Hf2NbCr2C5 [R3m, No. 160], neutral missing Nb atom (v_Nb), 40-atom supercell by GGA-PBEsol (remark: doubtful: the cells may differ in a second way, such as a distortion that only some of them made, so their differences needn't come from the stated change) => net spin moment of the cell 5.142 μB
Cs2RbK2CuSb2 [R-3m, No. 166], neutral missing Cu atom (v_Cu), 32-atom supercell by vdW-DF2 => net spin moment of the cell 0.989 μB, largest spin moment on one atom 0.122 μB
InAl6Sb7 [R3m, No. 160], neutral missing Sb atom (v_Sb) (site 1 of 7), 42-atom supercell by r2SCAN+D3(BJ)-ATM (remark: doubtful) => net spin moment of the cell 0.333 μB, largest spin moment on one atom 0.054 μB
ordered Ga0.25Al0.75As [Cm, No. 8], neutral Al on the As site (Al_As) (site 1 of 8), 32-atom supercell by r²SCAN (remark: doubtful) => net spin moment of the cell 0.222 μB, largest spin moment on one atom 0.032 μB
CdSnZn2O4 [Pm, No. 6], In on the Cd site (In_Cd), substituted fraction x = 1/4 by r2SCAN+D3(BJ) (remark: doubtful: the moment doesn't fit the electron count, so bands are partly filled on this k-mesh) => net spin moment of the cell 0.556 μB, largest spin moment on one atom 0.030 μB
Y2H2BrI3 [P3m1], neutral I vacancy (site 1 of 3), 32-atom cell by r2SCAN+D3(BJ) => net spin moment of the cell 1.001 μB, largest spin moment on one atom 0.143 μB
Ga2Se2Te [I41md, No. 109], Bi on the Te site (Bi_Te), substituted fraction x = 1/6 by r²SCAN => net spin moment of the cell 1 μB, largest spin moment on one atom 0.363 μB
MgV4O10 [P-1, No. 2], neutral missing vanadium atom (Va_V) (4-fold site), 30-atom supercell by EV93 => net spin moment of the cell 0.976 μB, largest spin moment on one atom 0.577 μB
cubic double perovskite Sr2AlTaO6, vanadium on the Al site, substituted fraction x = 1/4 by GGA-PBEsol => net spin moment of the cell 2 μB, largest spin moment on one atom 1.323 μB
CaInCl3 [Cmcm, No. 63], Pb on the In site (Pb_In), substituted fraction x = 1/6 by rVV10 => net spin moment of the cell 1 μB, largest spin moment on one atom 0.341 μB
BeCN2 [I-42d, No. 122], B on the Be site (B_Be), substituted fraction x = 1/12 by GGA-PBEsol => net spin moment of the cell 1 μB, largest spin moment on one atom 0.052 μB
MgZn6O7 [R3m, No. 160], neutral missing Zn atom (v_Zn) (site 3 of 6), 42-atom supercell by r²SCAN (remark: doubtful: the moment doesn't fit the electron count, so bands are partly filled on this k-mesh) => net spin moment of the cell 1.85 μB, largest spin moment on one atom 0.379 μB
La3SbO3 [P-1, No. 2], Ge on the Sb site (Ge_Sb), substituted fraction x = 1/4 by mTASK (remark: doubtful) => net spin moment of the cell 0.333 μB, largest spin moment on one atom 0.071 μB
wolframite-type MgWO4, Ir on the W site (Ir_W), substituted fraction x = 1/8 by r2SCAN+D3(BJ)-ATM => net spin moment of the cell 3 μB
MgVO3 [Cmcm, No. 63], Zn on the vanadium site (Zn_V), dopant: Zn, 25% by r²SCAN => net spin moment of the cell 1 μB, largest spin moment on one atom 0.743 μB
wurtzite CdS [P63mc], Ni substituting for Cd, 1 in 18 by r2SCAN0 => net spin moment of the cell 2 μB, largest spin moment on one atom 1.696 μB
Mg2CuInS4 [I-42m, No. 121], Bi on the S site (Bi_S), substituted fraction x = 1/16 by GGA-PBEsol (remark: doubtful) => net spin moment of the cell 0.333 μB, largest spin moment on one atom 0.076 μB
ordered W0.75Mo0.25Se0.75Te1.25 [Cm, No. 8], Nb on the W site (Nb_W) (site 2 of 3), substituted fraction x = 1/6 by OFR2 (remark: doubtful: the moment doesn't fit the electron count, so bands are partly filled on this k-mesh) => net spin moment of the cell 0.746 μB, largest spin moment on one atom 0.144 μB
YInSe3 [P3m1, No. 156], neutral missing In atom (v_In), 35-atom supercell by r2SCAN+D3(BJ) (remark: doubtful) => net spin moment of the cell 0.250 μB, largest spin moment on one atom 0.085 μB
Ba2Cu2Cd2S5 [C2/m, No. 12], Ni on the Cu site (Ni_Cu), substituted fraction x = 1/6 by r2SCAN+rVV10 => net spin moment of the cell 1 μB, largest spin moment on one atom 0.808 μB
4H-Ge [P63/mmc], Ir substituting for Ge (site 2 of 2), 1 in 32 by LDA (remark: doubtful) => net spin moment of the cell 0.004 μB, largest spin moment on one atom 0.000 μB
GeC [P3m1, No. 156], Sb on the Ge site (Sb_Ge) (site 5 of 5), dopant: Sb, 20% by GGA-PBEsol => net spin moment of the cell 0.982 μB, largest spin moment on one atom 0.223 μB
rock salt PbSe, Te on the Pb site (Te_Pb), substituted fraction x = 1/16 by r²SCAN (remark: doubtful: the moment doesn't fit the electron count, so bands are partly filled on this k-mesh) => net spin moment of the cell 1 μB, largest spin moment on one atom 0.467 μB
ordered BeS0.5Te0.5 [I-42d, No. 122], As on the S site (As_S), substituted fraction x = 1/8 by DD-RSH-CAM (remark: doubtful) => net spin moment of the cell 1 μB
X1-Gd2SiO5, Sb on the Si site (Sb_Si), substituted fraction x = 1/4 by r²SCAN => net spin moment of the cell 57 μB, largest spin moment on one atom 6.927 μB
RbLi2SbBr6 [R-3, No. 148], Sn on the Sb site (Sn_Sb), substituted fraction x = 1/4 by r2SCAN+rVV10 => net spin moment of the cell 1 μB, largest spin moment on one atom 0.275 μB
TiCo6Si5 [P2/m, No. 10], neutral missing Si atom (v_Si) (12-fold site), 48-atom supercell by GGA-PBEsol (remark: doubtful) => net spin moment of the cell 4.725 μB
cubic SrTiO3 [Pm-3m], Er substituting for Sr, 1 in 8 by GGA-PBEsol (remark: doubtful) => net spin moment of the cell 2.54 μB, largest spin moment on one atom 2.515 μB
L12 FePd3 [Pm-3m], Zr substituting for Fe, 1 in 8 by HSE12s (remark: doubtful) => net spin moment of the cell 32.36 μB
InGaAlP3 [P21, No. 4], neutral missing P atom (v_P) (next to 1 Al, 2 Ga and 1 In), 24-atom supercell by GGA-PBEsol (remark: doubtful) => net spin moment of the cell 0.218 μB, largest spin moment on one atom 0.019 μB
ordered In0.375Ga0.125Al0.5As [Pm, No. 6], neutral missing Al atom (v_Al) (site 1 of 4), 32-atom supercell by PBEsol+SOC (remark: doubtful) => net spin moment of the cell 1.067 μB
ordered Ba0.5Sr0.5TlI3 [R3, No. 146], neutral Sr on the Tl site (Sr_Tl) (site 2 of 2), 30-atom supercell by GGA-PBEsol => net spin moment of the cell 1 μB, largest spin moment on one atom 0.268 μB